Calculated properties

HISS run on substitutional N on an O site near the amorphous Al2O3/amorphous In3GaZn2O8 interface, 6.9 Å into the amorphous In3GaZn2O8 from interface 1, at a site bonded to 1 Ga + 1 In + 2 Zn (remark: one site in one model; shallow levels aren't counted; includes a wider rearrangement of the stack; a more oxidized form may be more stable) finished: energetically favored charge state with the Fermi level at the top of the valence band of amorphous In3GaZn2O8 = 5 e, stable charge state at the CBM of amorphous In3GaZn2O8 = -1 e